First-principles data

formula  symmetry  method  remark  ΔH<sub>mix</sub> relative to PbCaTi<sub>2</sub>O<sub>6</sub> (I-42m) and PbCaZr<sub>2</sub>O<sub>6</sub> (I-42m) [meV/atom]
TiZrCaPbO<sub>6</sub>  No. 82  PBE  doubtful: the cell and its end members may not have kept one structure  4.036